the reaction HI* → H* + I* on Ru(0001) precovered with 1.9 chd per nm² (1.59 nm² cell, chd: 1,3-cyclohexadiene) was studied in harmonic transition-state theory on optB88-vdW//rev-vdW-DF2 (remark: the same calculation in rev-vdW-DF2 missed its lab check on clean surfaces' barriers; any barrier to entering the layer is left out; the saddle is mainly another motion than the bond's breaking), where its log10 γ (reaction probability per gas-phase collision with the surface, no blocking by the layer, 300 °C) equals 0.0.

polar orthorhombic (Pca21) HfO₂ with Ce on 12.5% of the cation sites (clamped to the polar phase's (111) plane at +2% biaxial strain, in its own lowest orientation, one quasi-random Hf28Ce4O64 cell) was studied in HSE06 on r2SCAN+rVV10 geometries (remark: not checked against measurements), where its highest occupied electronic level measured from that of the polar Pca2_1 film, with energies lined up at the anions equals 0.00 eV and its anion-aligned conduction band edge, with the polar Pca21 film's conduction band edge as zero equals 0.00 eV.

Within hybrid DFT (HSE06), O-site C with added H close to the a-SiO₂/a-InGaZnO₄ interface (6.7 Å into the amorphous InGaZnO4 from interface 2) (remark: one site in one model; includes a wider rearrangement of the stack; an unsure charge correction; not checked against measurements) is found to have a binding energy of H relative to a free H atom (positive if bound), charge state +4 before and after binding of 1.95 eV.

the perovskite phase of KNbO₃ ((111) film at 0% biaxial strain, space group Cm) was studied in r2SCAN+rVV10 (remark: not checked against measurements; functionals give different space groups), where its total-energy difference (strained minus stress-free cell) equals 0.1 meV per formula unit and its ⟨σ_∥⟩ (tension positive) equals -0.1 GPa.

a 2-atom Nb cluster on α-cristobalite SiO2(101) with 4.9 F per nm² (unreacted with the surface) was studied in r2SCAN+rVV10 (remark: this method missed its lab check; rests on an intact structure that is metastable against reacting with the surface; the flat form isn't level), where its E(heaped or upright) − E(flat-lying) equals 0.92 eV.

Within RPBE on r2SCAN geometries, the Au interstitial (Auᵢ) in tantalum diboride (TaB₂) (P6/mmm) (remark: not checked against measurements; it pushes an atom of B off its site) is found to have an Au defect formation energy (reference: elemental bulk Au) of 8.51 eV.

the reaction CF2O* → CFO* + F* on Pt(111) was studied in rev-vdW-DF2 (remark: this method missed its lab check), where its forward activation barrier from the adsorbed reactant equals 0.32 eV and its apparent activation barrier, referenced to the gas-phase reactant equals 0.12 eV.

the reaction Ir(CH2CHCHCH2)(Cp)* → Ir(CH2CHCCH2)(Cp)* + H* on Ir(211) precovered with 7.7 NH per nm² (1.82 nm² cell) was studied in RPBE//rev-vdW-DF2 (remark: the barrier may be too high, as the path starts above the reactants' lowest state; the clean surface was searched harder than the layer; it binds differently on the clean surface), where its ΔΔE_TS (covered − clean, each vs. gas phase) equals 3.37 eV.

Within DFT-PBEsol, V on W's site at the 1/2⟨111⟩ screw dislocation in wolfram (W) (Im3̄m) (Burgers vector 1/2⟨111⟩, line along ⟨111⟩, one defect per 8.2 Å of line) is found to have a nearest-neighbor distance of V at the dislocation core of 2.64 Å, a q_Löwdin(V) at the dislocation core of 0.33 e, a lowest-energy site to core center distance of 3.0 Å and a percentage excess in Voronoi volume at its preferred site in the pristine core of 1.4 %.

The reaction Si-O + NH3 → Si-NH2 + H-O of one molecule with one Si-O bond in amorphous CaMgSi2O6 (at one 1.7 Å bond picked for a low transition state, with the attacked Si bonded to 5 O, and the leaving O to 2 Si at an angle of 126° to the bond) was studied in rev-vdW-DF2 on r2SCAN+rVV10 geometries (remark: not checked against measurements; a learned potential made the glass; other bonds change too; the search is unsure in glasses with a metal), where its ΔE(free molecule + empty glass → pre-reaction complex) equals 0.68 eV.

Within r2SCAN+rVV10, a T-phase (P42/nmc) HfO₂ (112) film with 8 layers of metal ions and vacuum on both sides (indexed on a 3.6 × 3.6 × 5.2 Å cell, with 3 H2O taken up on each face per 36 Å² cell) (remark: this method missed its lab check; the bare film is only metastable; it may have no barrier to the lower form; only metastable) is found to have an integral adsorption energy per H₂O, starting from the uncovered film (negative for exothermic uptake) of -1.679 eV.

One Ar atom in amorphous phase of Zr₂Al₂O₇ (at one cell's lowest site, centred 2.5 Å from the nearest atom of the undisturbed glass, closest contact Ar to O 2.64 Å) was studied in r2SCAN+rVV10 (remark: not checked against measurements; a learned potential made the glass), where its ΔE_sol (free gas → dissolved state, negative if exothermic) equals 1.08 eV and its zero-point energy (ZPE) contribution to the energy of solution equals 0.04 eV.